First-principles data

## GaAlZn2Ag2Se6 in #1
PBEsol results
formation energy: -0.53 eV atom⁻¹